Calculated properties

compound & space group & case & method & interatomic distance of the most elongated Al-Sc neighbor pair at 17.5% applied shear strain [Å] & interatomic distance of the most elongated Al-Sc neighbor pair at 21% applied shear strain [Å] \\
\hline
cubic ScAl3 & Pm-3m, cubic & Cu₃Au-type, simple shear on the (110) plane in the [001] direction, other stress components relaxed & r²SCAN & 3.106 & 3.157 \\